[HSE06 (relaxed in HSE06)] peroxy linkage formed by self-trapped holes (charge state +2) in an amorphous oxide of In and Zn in the atomic ratio 1:1 (remark: a learned potential made the glass; not checked against measurements, and a related check on crystals missed; the sites that gave a value needn't be typical): SD of ε(+2/+1) over sites at the valence band top = 0.43 eV, σ[ε(+2/+1) − Ev] across sites at the VBM = 0.39 eV
[r2SCAN] self-trapped holes (a peroxide at charge +2) in amorphous InGaZnO4 of low density (4.75 g/cm³) (remark: a learned potential made the glass; not checked against measurements, and a related check on crystals missed): SD of ε(+2/0) over sites at the valence band top = 0.10 eV, σ[ε(+2/0) − Ev] across sites at the VBM = 0.20 eV